{"compound": "amorphous SiO2 with an amorphous HfO2 overlayer", "system": "Si atom (bonded to 4 O at 1.58 to 1.71 Å; 2.3 Å from the defect's centre; 0.9 Å into the amorphous SiO2 from the interface) at interstitial H (charge +1; 1.7 Å into the amorphous SiO2 from the interface) in a stack", "method": "r2SCAN ΔSCF on HSE06 geometries", "remark": "atoms' shifts narrowly missed their lab check; one small model of the interface; the frozen core made Si's shifts 12% too large in test molecules", "Si 2p CLS vs. mean BE inside defect-free a-SiO2 [eV]": -0.03}
{"compound": "CH2 adsorbed on Co/Si-terminated CoSi(100) precovered with 15.4 Si per nm²", "system": "1.17 nm² cell", "method": "r2SCAN+rVV10//rev-vdW-DF2", "remark": "the same calculation in rev-vdW-DF2 missed its lab check on clean surfaces; the slab's lower magnetic state isn't used", "formation energy referenced to gas-phase CH4 and H2 [eV]": 0.06, "ΔΔE_ads vs. clean surface (positive = weaker binding) [eV]": -0.83}
{"compound": "intermediate in the aqueous oxidation of the Si-H bond of Si(OH)-H on an edge of a ten-atom cage cut from silicon and capped with H, as on a (100) face (a cluster model of silicon) by peracetic acid", "system": "3 further explicit waters, etchant at 1 mol/L, multistep oxidation; at this point: adduct", "method": "B3LYP-D4/C-PCM", "Si–H distance to the leaving group [Å]": 1.477}
{"compound": "amorphous oxide with a metal composition of In:Ga:Zn = 4:2:3", "system": "Zn atom (bonded to 5 O; 3.08 Å from the defect) at an O vacancy holding one H (charge -1; as H on metal; the missing O was bonded to 2 In and 1 Zn; nearest metals In at 1.7 Å, In at 2.1 Å, Zn at 2.1 Å, In at 3.4 Å and In at 3.5 Å)", "method": "LAK on r2SCAN geometries", "remark": "such values missed their lab check; a learned potential made the glass; metals trap two of the electrons, and in HSE06 such forms are almost never as stable as charge +1", "QCC C_Q for Zn-67 [MHz]": -12.6}
{"compound": "bare RuAl(110)", "system": "C atom (in C4H10AlO; bonded to H, O and 2 C) of reacted AlMe2(OiPr) (split into C4H10AlO (on Al and Ru) and CH3 (on Ru)), coverage 1.00 per nm²", "method": "RPBE ΔSCF on r2SCAN+rVV10 geometries", "remark": "its lab check passed, but had no case like this; other products may be lower", "C 1s binding energy (referenced to the Fermi level, calibrated to one measured line) [eV]": 286.58}
{"compound": "homogeneous gas reaction MoO2I2 + SiH4 → MoO(SiH3)(OH)I2 (addition route)", "method": "transition-state theory with Eckart tunneling on ωB97M-V//ωB97X-D3(BJ)", "remark": "not checked against measurements; may be far slower at low pressure", "log₁₀ of the second-order rate constant (cm³ molecule⁻¹ s⁻¹) in the infinite-pressure limit at 100 °C": -37.3, "log₁₀ of the second-order rate constant (cm³ molecule⁻¹ s⁻¹) in the infinite-pressure limit at 200 °C": -32.3, "log₁₀ of the second-order rate constant (cm³ molecule⁻¹ s⁻¹) in the infinite-pressure limit at 300 °C": -29.0, "log₁₀ of the second-order rate constant (cm³ molecule⁻¹ s⁻¹) in the infinite-pressure limit at 400 °C": -26.6}
{"compound": "diamond-cubic germanium", "system": "Cu_Ge defect, most stable configuration of each charge state", "method": "DD-r2SCAN", "remark": "the spin is unsure", "Ω_rel at q = 0 [Å^3]": -3.6, "rate of change of formation energy with (001) in-plane biaxial tensile strain at charge 0 [meV/%]": 22, "strain coefficient of the formation energy for uniaxial stress along [110], tension positive, charge state q = 0 [meV/%]": 11}
{"compound": "tetragonal (P42/nmc) Hf0.5Zr0.5O2 co-doped with Al on 6.25% and Gd on 6.25% of the cation sites, with compensating vacancies on 3.12% of the O sites", "system": "zero external stress, random alloy modelled by one Hf14Zr14Al2Gd2O62 SQS", "method": "r2SCAN+rVV10", "remark": "the tetragonal cell is distorted, and is tetragonal only on average", "theoretical density [g/cm3]": 7.961, "effective phonon frequency of the polar modes [1/cm]": 270}
{"compound": "c-[CCCHCHCHCH] adsorbed on Mo3Si(110) with Si termination", "method": "rev-vdW-DF2", "remark": "this method missed its lab check", "formation energy referenced to gas-phase CH4 and H2 [eV]": 6.59}
{"compound": "F-terminated m-HfO2(-111) (18.3 F nm⁻²)", "system": "reaction Hf* + 4 F* + PMe3(g) → Hf vacancy + HfF4(PMe3)(g) at a top Hf atom (originally bonded to already come out onto the surface, 6.3 Å from its site, and has 6 F), rebuilt surface structure, A_cell = 1.31 nm²", "method": "ωB97M-V//r2SCAN+rVV10", "remark": "not checked against measurements; the surface has many rebuilt forms, and lower ones may exist; the surface is metastable, as it has a lower form", "overall reaction energy, normalised to the number of atoms removed [eV]": 2.02}
{"compound": "4H-silicon carbide", "system": "Mo_i defect, in the energetically most favorable arrangement on its migration route", "method": "r2SCAN meta-GGA", "remark": "a rival form or path lies close; not checked against measurements", "relaxation volume in charge state +1 with the Fermi level at the valence band maximum [Å^3]": 15.4, "relaxation volume at charge +1, Fermi level at the bottom of the conduction band [Å^3]": 15.7}
{"compound": "ZrSiO4 with an amorphous structure", "system": "one He atom, TS geometry, bottleneck site of one supercell, within a ring formed by 2 Zr, 3 Si and 5 O atoms, centred 1.96 Å from the closest atom of the undistorted network, shortest contact He···O = 2.18 Å", "method": "r2SCAN+rVV10", "remark": "a learned potential made the glass", "highest harmonic normal-mode frequency of the gas species with the glass network fixed [1/cm]": 640, "ω_harm of the guest (2nd highest mode, fixed host) [1/cm]": 440}
{"compound": "a 5-atom Rh cluster on bare RuO2(110)", "system": "lowest form found, unreacted with the surface", "method": "r2SCAN+rVV10", "remark": "this method missed its lab check; the slab's magnetism may be an artefact", "energy released per atom when isolated adatoms aggregate into the cluster (positive if exothermic) [eV]": 1.17, "E_(N−1) + E1 − EN (adsorbed clusters and isolated adatom) [eV]": 1.67, "energy per metal atom referenced to the bulk phase of the metal [eV]": 1.37, "Eb = (E_slab + n E_atom − E_cluster/slab)/n [eV]": 4.41, "fragmentation energy into adsorbed clusters of 3 and 2 atoms [eV]": 2.37}
{"compound": "diamond cubic silicon", "space_group": "Fd-3m", "system": "Zn_Si defect, charge 0, spin 1, about C3v symmetry, nucleus: Si with 4 Si at 2.35 to 2.36 Å, 6.01 Å from the atom with the most spin, mean of 3 alike", "method": "HSE06 hybrid DFT", "remark": "the ground state is unsure; sensitive to the k-mesh", "N↑ − N↓ in the atom's Voronoi cell [electrons]": 0.022, "integrated s spin density inside the atomic PAW sphere [electrons]": 0.001, "p-orbital spin population in the atom's PAW sphere [electrons]": 0.010, "d-projected spin magnetization within the atom's PAW sphere [electrons]": 0.001}
{"compound": "the gas-phase dissociative electron attachment e⁻ + SnCl2(NMe2) → SnCl2⁻ + NMe2", "method": "r2SCAN-D4//ωB97X-D3(BJ)", "remark": "not checked against measurements", "thermochemical onset at 0 K [eV]": -0.56}
{"compound": "layered hexagonal AlN co-doped with 16.7 cat% Mg and 8.33 cat% Ta, held flat", "system": "in-plane cell vectors of the wurtzite phase's (0001) plane scaled by +1% biaxial strain, one special quasi-random Al36Mg8Ta4N48 cell", "method": "r2SCAN+rVV10", "remark": "not checked against measurements", "relative energy (wurtzite film = 0) [meV per formula unit]": 246.3}
{"compound": "low-density a-InGaZnO4 (ρ = 4.75 g/cm³)", "system": "In atom (with a share of the trapped electrons; neighbours O at 2.14, 2.18, 2.29 and 2.54 Å; nearest metal In at 2.86 Å; 1.94 Å from the defect) at an O vacancy (charge 0; the missing O was bonded to 3 In; nearest metals In at 1.9 Å, In at 2.1 Å, In at 2.4 Å, Ga at 3.3 Å and Ga at 3.6 Å)", "method": "r2SCAN ΔSCF", "remark": "not checked against measurements; a learned potential made the glass", "In 3d XPS binding energy shift vs. the mean over In atoms in the defect-free film [eV]": 0.32}
{"compound": "product complex of the gas-phase ligand exchange AlCl3 + Al(N(CH3)2)3 → Al(N(CH3)2)Cl2 + Al(N(CH3)2)2Cl", "system": "spin-zero state", "method": "r2SCAN-D4//ωB97X-D3(BJ)", "remark": "not checked against measurements", "enthalpy relative to the separated reactants at 298 K [kJ mol⁻¹]": -290.1}
{"compound": "β-Si3N4(0001) with 6.0 × 10¹⁴ cm⁻² OH and 6.0 × 10¹⁴ cm⁻² NH", "system": "reaction O-H* + HfCp2Cl2 → O-Hf(C5H5)2Cl* + HCl (HfCp2Cl2 = dichlorobis(cyclopentadienyl)hafnium), A = 1.50 nm², P = 10 Pa", "method": "transition-state theory on HSE06-D3(BJ)//r2SCAN+rVV10", "remark": "r2SCAN+rVV10 missed its lab check on sticking probabilities; the saddle may be that of another motion; the slab has a lower form", "Arrhenius activation energy at 250 °C, relative to the adsorbed state [eV]": 0.80, "log10(k/s⁻¹) from the adsorbed state at 250 °C": 5.2, "log10 of the rate constant of the reverse reaction in s⁻¹ at 250 °C": 9.0, "log10 of the reaction probability at 250 °C": -5.1}
{"compound": "α-cristobalite SiO2(101) with 4.9 single silanols per nm²", "system": "band of the antisymmetric C-H stretch of CH3 bonded to N (the 2nd highest in wavenumber of 3 such; one mode per cell) at the reacting site after the step O-H* + Mo(NtBu)2(NMe2)2 → O-Mo(NtBu)2(NMe2)* + HNMe2, 1.6 nm² cell", "method": "GGA-PBEsol", "remark": "not checked against measurements; the product may have lower forms", "infrared band strength per cell for out-of-plane polarisation [km/mol]": 0.9}
{"compound": "gaseous Mo(OC6H5)Cl4", "method": "ωB97X-D3(BJ)", "permanent dipole moment [D]": 5.28}
{"compound": "chlorine at the coincidence-lattice interface between Rh(111) and the N-terminated (000-1) face of wurtzite-structure AlN", "system": "Γ = 1/0.75 atoms/nm², 4:3 interface supercell, twisted by 30°, AlN lattice strained -0.1% and -0.1%", "method": "RPBE", "remark": "not checked against measurements; an idealized interface, with no sites tried inside the AlN", "segregation energy at the most stable site, relative to a substitutional site in bulk Rh (negative = favorable segregation) [eV]": -1.55}
{"compound": "gas-phase DEA reaction RhF2 + e⁻ → RhF + F⁻", "method": "CCSD(T)//ωB97X-D3(BJ)", "remark": "not checked against measurements", "thermochemical onset at 0 K [eV]": 1.14}
{"compound": "the aqueous reaction NH2OH + Ti(OH)3(OTi(OH)3) → Ti(OH)3(ONH2) + Ti(OH)4", "system": "undissociated molecules at 1 mol/L in pure water, no explicit solvent", "method": "PBE0-D3(BJ)/SMD//B3LYP-D4", "remark": "checked against only a few measurements", "ΔG_rxn at 25 °C [kJ mol⁻¹]": -14.2}
{"compound": "vacuum-separated Hf0.5Zr0.5O2 (010) slab containing 6 cation planes and constructed from the non-centrosymmetric orthorhombic structure (space group Pca2_1)", "system": "pristine surfaces, applied biaxial strain +3%, c-axis polarization, Hf and Zr occupying alternate cation planes", "method": "r2SCAN+rVV10", "remark": "not checked against measurements", "mean cation–O bond length for 2-coordinate O at the surface [Å]": 1.98, "⟨q_Bader⟩ of surface O_2c [e]": -1.21, "mean cation–O bond length for 4-coordinate O at the surface [Å]": 2.26, "⟨q_Bader⟩ of surface O_4c [e]": -1.38}
{"compound": "amorphous Ga-Zn oxide (Ga:Zn = 2:1)", "system": "O atom (bonded to 2 Ga and 1 Zn; 2.67 Å from the defect) at interstitial H (charge -1; as a hydroxyl; nearest metals Ga at 2.5 Å, Ga at 2.5 Å, Zn at 2.6 Å, Zn at 2.7 Å and Ga at 3.1 Å)", "method": "r2SCAN meta-GGA", "remark": "not checked against measurements; a learned potential made the glass; metals trap two of the electrons, and in HSE06 such forms are almost never as stable as charge +1; includes a lasting rearrangement of the glass; without the cell's charged background, about 0.2 eV higher per unit of positive charge; with the core hole its sign may differ", "initial-state O 1s core-level binding energy shift relative to the O average in the defect-free film [eV]": 0.04, "change in the atom's initial-state O 1s binding energy on introducing the defect [eV]": 0.03}
{"compound": "Zn12Sc", "space_group": "I4/mmm", "method": "r2SCAN+rVV10//rev-vdW-DF2", "remark": "not checked against measurements; counts from a magnetic state of an element, which rev-vdW-DF2 finds nonmagnetic", "enthalpy of formation at 298 K (harmonic approximation) [eV per atom]": -0.169}
{"compound": "OH⁻-induced splitting of VO(OH)2-OVO(OH)2 (V2O5 model cluster) at its V–O bond under aqueous conditions", "system": "3 additional explicit water molecules, 1 M etchant, hydrolysis", "method": "PBE0-D3(BJ)/SMD//B3LYP-D4", "remark": "this method missed its lab check; includes the metal's uptake of water; the metal may hold too few waters; forms with a further bridge, which can be much lower, were left out", "Gibbs free energy of association of the separated reactants into the reactant complex at 25 °C [kJ mol⁻¹]": -70.1, "relative Gibbs free energy of the V–O cleavage TS at 25 °C (separated reactants = 0) [kJ mol⁻¹]": -20.7, "G(product complex) − G(separated reactants) at 25 °C [kJ mol⁻¹]": -45.5}
{"compound": "Al3Sc", "space_group": "Pm-3m", "system": "Al vacancy at the superlattice intrinsic stacking fault on (111), with a shift of 1/3[-1-12]", "method": "PBEsol on r2SCAN geometries", "remark": "not checked against measurements; the reference site may not be converged", "segregation energy at the site closest to the fault plane (negative = bound) [eV]": -0.224}
{"compound": "AsMe3 adsorbed on hydroxylated α-Al2O3(0001), with 15.3 bridging OH per nm²", "system": "associative (non-dissociative) adsorption at 0.73 nm⁻²", "method": "rev-vdW-DF2//r2SCAN+rVV10", "remark": "not checked against measurements", "adsorption energy E_ads (negative = exothermic) [eV]": -0.46}
{"compound": "CH3 on unpassivated, bare Ru(0001)", "system": "associative (non-dissociative) adsorption at 0.99 nm⁻²", "method": "r2SCAN+rVV10", "E_def,surf [eV]": 0.05, "deformation energy of the adsorbate [eV]": 0.51, "interaction energy of adsorbate and substrate frozen in their adsorbed geometries [eV]": -3.00, "nonlocal dispersion contribution to the adsorption energy [eV]": -0.22, "ΔZPE_ads [eV]": 0.09, "highest adsorbate harmonic frequency [1/cm]": 2836}
{"compound": "reaction WOBr(g) → WBr(g) + O(g)", "method": "CCSD(T)//ωB97X-D3(BJ)", "remark": "not checked against measurements; some of this molecule's thresholds have a large triples correction", "BDE(0 K) [eV]": 7.60}